Computed values

| Crystal | Symmetry | Functional | Remark | Alloy formation enthalpy from the Fm-3m parent compounds PbS and PbTe [meV atom⁻¹] |
|---|---|---|---|---|
| Pb4Te3S | Pm-3m | DFT (PBE) | doubtful: the cell and its end members may not have kept one structure | 57.69 |
| Pb4TeS3 | Pm-3m | PW91 | doubtful: it includes the strain energy of another functional's geometry | 70.05 |
| Pb2TeS | P4/mmm | PET-OMat-S (machine-learned potential) | - | 76.82 |